First-principles data

According to HSE06 + SOC, the In$_{0.25}$Al$_{0.375}$Ga$_{0.375}$As–InP heterointerface, pseudomorphic on InP(001) has a conduction band lineup (second layer measured from the first layer) of -0.154 eV, a valence band lineup (first layer measured from the second layer) of 0.353 eV, a calculated energy gap of the first layer of 1.185 eV and a calculated energy gap of the second layer of 1.384 eV.